First-principles data

## Ga3Al3P4As2 (Pmm2)
TASK results
hole mass (harmonic mean over directions): 0.325 m_e

## AgBGeO₄ (I4̄, #82)
PBEsol results
remark: doubtful
hole mass (harmonic mean over directions): 2.000 m_e

## Ge₃SeS₅ (R3, #146)
rVV10 results
remark: doubtful: the gap is so narrow that the bands may be inverted
hole mass (harmonic mean over directions): 0.975 m_e

## GaSiO₃ (P3̄1m, #162)
r2SCAN+D4 results
hole mass (harmonic mean over directions): 0.609 m_e

## Ga5As4P (Imm2)
r2SCAN results
hole mass (harmonic mean over directions): 0.175 m_e

## Bi₈Te₃S₉ (Pm, #6)
vdW-DF2 results
hole mass (harmonic mean over directions): 1.075 m_e

## KZn₂BO₃Br₂ (R32, #155)
PBEsol results
hole mass (harmonic mean over directions): 2.084 m_e
shear modulus (Hill average): 13.50 GPa
Young's modulus (Hill average): 35.65 GPa
elastic constant C11: 88.54 GPa
elastic constant C12: 36.12 GPa
elastic constant C13: 18.88 GPa

## CsNa₂As (Fm3̄m, #225)
PBEsol results
hole mass (harmonic mean over directions): 0.188 m_e
shear modulus (Hill average): 4.02 GPa
Young's modulus (Hill average): 11.33 GPa
elastic constant C11: 42.71 GPa
elastic constant C12: 10.48 GPa

## RbPS2 (Cc)
MS2 results
remark: doubtful
hole mass (harmonic mean over directions): 1.822 m_e

## Ca₄ZnO₅ (I4, #79)
r2SCAN results
remark: doubtful
hole mass (harmonic mean over directions): 2.436 m_e

## KLi₂Sb (Fm3̄m, #225)
r2SCAN results
hole mass (harmonic mean over directions): 0.273 m_e

## Ag2PtF6 (R-3)
r2SCAN results
remark: doubtful
hole mass (harmonic mean over directions): 5.191 m_e

## MgCd₂ZnO₄ (Pm, #6)
PBEsol results
hole mass (harmonic mean over directions): 0.395 m_e
shear modulus (Hill average): 27.07 GPa
Young's modulus (Hill average): 75.39 GPa
Poisson's ratio (Hill average): 0.392
longitudinal speed of sound in a polycrystal: 5.184 km/s
transverse speed of sound in a polycrystal: 2.181 km/s

## PbCd₂Se₂S (Cm, #8)
PBEsol results
remark: doubtful
hole mass (harmonic mean over directions): 0.907 m_e

## CsK₂Au₃Br₆ (C2/m, #12)
HSE06 results
remark: doubtful
hole mass (harmonic mean over directions): 1.923 m_e

## TlNaCdSnS₄ (I4̄, #82)
LDA results
remark: doubtful: it relaxed to a cell whose proportions differ from the given one's by over 8%
hole mass (harmonic mean over directions): 1.170 m_e

## Li2TeSeO6F2 (Cm)
r2SCAN+D4 results
remark: doubtful
hole mass (harmonic mean over directions): 6.208 m_e

## HgBe₃S₃Se (R3m, #160)
PBEsol results
hole mass (harmonic mean over directions): 0.634 m_e
shear modulus (Hill average): 41.80 GPa
Young's modulus (Hill average): 106.5 GPa
elastic constant C11: 128.1 GPa
elastic constant C12: 44.32 GPa

## BeCdSe2 (Pmc21)
GLLB-SC results
hole mass (harmonic mean over directions): 0.457 m_e

## LaYCu₂O₄ (P3̄m1, #164), 1/1 SL
PBEsol results
remark: doubtful
hole mass (harmonic mean over directions): 2.366 m_e

## RbBaSrO₆Br (R3m, #160)
r2SCAN+D3(BJ) results
remark: doubtful
hole mass (harmonic mean over directions): 2.699 m_e

## LuAlNb₂O₈ (Cm, #8)
r2SCAN+D3(BJ) results
remark: doubtful
hole mass (harmonic mean over directions): 5.046 m_e

## MgCuF₄ (P2₁/c, #14)
r2SCAN results
remark: doubtful
hole mass (harmonic mean over directions): 6.859 m_e

## AlSiS₃ (P3̄1m, #162)
r2SCAN results
hole mass (harmonic mean over directions): 0.502 m_e
highest zone-centre vibration of the computed cell: 517.5 cm⁻¹